Calculated properties

[HSE06] tetragonal TiCuSi2 [P4/nmm]: single-crystal elastic constant C33 = 218.7 GPa, single-crystal elastic constant C44 = 121.1 GPa, Poisson's ratio (Voigt–Reuss–Hill average) = 0.219, polycrystalline P-wave velocity = 7.368 km/s, transverse wave speed c_T in a polycrystalline solid = 4.421 km/s, θ_D from elastic constants = 610.6 K